First-principles data

When Ca2RuSi2 [C2/m] is calculated with optPBE-vdW (remark: doubtful: it includes the strain energy of another functional's geometry), the formation energy is -0.58 eV per atom.
When the point defect V_Se^0 (site 4 of 4) in SnPt3S4Se4 [Cm] (simulation box of 36 atoms) is calculated with HSE06+D3(BJ), the theoretical widest gap near the Fermi level is 0.399 eV and the theoretical gap between filled and empty levels is 0.399 eV.